When Nb5Ga4 (P63/mcm) is calculated with LDA, the bulk modulus is 184 GPa.